strontium copper tellurate (space group I4/m, #87), (110) face, against: InP
functional: HSE06, as a correction to r²SCAN+rVV10
remark: about 1.0 eV more on a face of like energy
ionization energy (HSE06): 5.20 eV
electron affinity χ calculated with HSE06: 2.08 eV

DySbTe3 (space group R3m, #160), (01-18) face
functional: r²SCAN+rVV10
surface energy: 0.47 J/m2